With HSE06-D3(BJ)//r²SCAN+rVV10, we obtain for the reaction O-H* + Ru(EtCp)2 → O-Ru(EtCp)* + EtCpH (Ru(EtCp)2 = bis(ethylcyclopentadienyl)ruthenium) at a full inhibitor layer of benzotriazole (bound by benzotriazole + OH* → C6H4N3* + H2O; 2.1 per nm²) on OH-terminated amorphous SiO₂ (4.1 OH nm⁻²) (1.45 nm² cell) (remark: not checked against measurements; an unconfirmed saddle; one patch of a glass that a learned potential made; the slab has a lower form) an ETS − E(separated reactants) of 1.61 eV and a surface reaction barrier starting from the adsorbed state of 2.71 eV. Calculations on the reaction RuO4 → RuO3* + O* at a full inhibitor layer of (dimethylamino)trimethylsilane (bound by SiMe3(NMe2) → SiC5H14N* + ½ H2; 1.9 per nm²), less one molecule per cell, on bare Ru(0001) (1.57 nm² cell) with optB88-vdW//r²SCAN+rVV10 (remark: not checked against measurements; an unconfirmed saddle) yield an ETS − E(separated reactants) of -4.95 eV and a change in transition-state energy due to the inhibitor (inhibited − uninhibited, most favorable site on each) of -0.39 eV. With rev-vdW-DF2//r²SCAN+rVV10, we obtain for the reaction Mo(PhEt)2 → C16H19Mo* + H* (by C-H scission; Mo(PhEt)2 = bis(ethylbenzene)molybdenum) at a full inhibitor layer of butanal (bound by butanal → C4H7O* + ½ H2; 4.0 per nm²), less one molecule per cell, on bare W(110) (1.48 nm² cell) (remark: not checked against measurements) an ETS − E(separated reactants) of -0.15 eV, a surface reaction barrier starting from the adsorbed state of 0.73 eV, a change in transition-state energy due to the inhibitor (inhibited − uninhibited, most favorable site on each) of 3.10 eV and a ΔEr for forming the adsorbed products from the non-interacting reactants of -1.07 eV. Calculations on the reaction O-H* + Hf(MeCp)2Me2 → O-Hf(MeCp)Me2* + MeCpH (Hf(MeCp)2Me2 = dimethylbis(methylcyclopentadienyl)hafnium) at a full inhibitor layer of butanethiol (bound by BuSH + OH* → C4H9S* + H2O; 3.3 per nm²) on OH-terminated amorphous HfO₂ (6.7 OH nm⁻²) (1.19 nm² cell) with r²SCAN+rVV10 (remark: not checked against measurements; a higher saddle may lie on the way; a surface atom is drawn up, over an unknown barrier; an unconfirmed saddle; one patch of a glass that a learned potential made) yield an ETS − E(separated reactants) of 2.24 eV, a surface reaction barrier starting from the adsorbed state of 3.05 eV and a change in transition-state energy due to the inhibitor (inhibited − uninhibited, most favorable site on each) of 2.29 eV. Calculations on the reaction WF6 → WF5* + F* at a full inhibitor layer of acetylacetone (enol) (bound by Hacac + NH2* → C5H7O2* + NH3; 3.4 per nm²), less one molecule per cell, on amorphous Si₃N₄ with 4.3 NH₂ and 4.3 NH per 100 Å² of surface (1.16 nm² cell) with rev-vdW-DF2//r²SCAN+rVV10 (remark: not checked against measurements; an unconfirmed saddle; its edge-sharing tetrahedra may be unusually reactive; one patch of a glass that a learned potential made; the slab has a lower form) yield an ETS − E(separated reactants) of 1.31 eV, a surface reaction barrier starting from the adsorbed state of 1.69 eV and a change in transition-state energy due to the inhibitor (inhibited − uninhibited, most favorable site on each) of 1.63 eV. With HSE06-D3(BJ)//r²SCAN+rVV10, we obtain for the reaction O-H* + MoO2Cl2 → O-MoO2Cl* + HCl at a full inhibitor layer of phenol (bound by phenol + OH* → C6H5O* + H2O; 3.6 per nm²) on OH-terminated amorphous Al₂O₃ (7.2 OH nm⁻²) (1.11 nm² cell) (remark: not checked against measurements; an unconfirmed saddle; one patch of a glass that a learned potential made; the slab has a lower form) an ETS − E(separated reactants) of 0.37 eV and a surface reaction barrier starting from the adsorbed state of 1.07 eV. Calculations on the reaction MoCp2H2 → C10H11Mo* + H* (by C-H scission; MoCp2H2 = bis(cyclopentadienyl)dihydridomolybdenum) on clean Co(0001) surface (0.84 nm² cell) with rev-vdW-DF2//r²SCAN+rVV10 (remark: r2SCAN+rVV10 missed its lab check on barriers; a higher saddle may lie on the way) yield an ETS − E(separated reactants) of -1.63 eV. Calculations on the reaction Ru(tmm)(CO)3 → Ru(tmm)(CO)2* + CO* (Ru(tmm)(CO)3 = tricarbonyl(trimethylenemethane)ruthenium) at a full inhibitor layer of butylamine (bound by BuNH2 → C4H10N* + ½ H2; 5.6 per nm²) on bare (100) face of TiN (1.78 nm² cell) with r²SCAN+rVV10 (remark: not checked against measurements; from a constrained structure, not a true saddle) yield an ETS − E(separated reactants) of 3.57 eV and a change in transition-state energy due to the inhibitor (inhibited − uninhibited, most favorable site on each) of 4.34 eV.